formula & system & theory & remark & ²H quadrupole coupling C_Q (eQV_zz/h) [MHz] & quadrupolar asymmetry parameter η$_{Q}$ \\
\hline
amorphous phase of InGaZnO$_{4}$ (3 K/ps quench) & H atom (of a hydroxyl; nearest O at 1.004 and 1.67 Å; its O has Ga at 1.84 Å (which has 4 O), In at 2.12 Å (5 O)) at interstitial H (charge +1; as a hydroxyl; nearest metals Ga at 2.4 Å, In at 2.6 Å, Zn at 2.7 Å, Zn at 2.7 Å and Ga at 2.9 Å) & HSE06 on r2SCAN geometries & such values missed their lab check, which had only other elements; a learned potential made the glass & 0.185 & 0.11 \\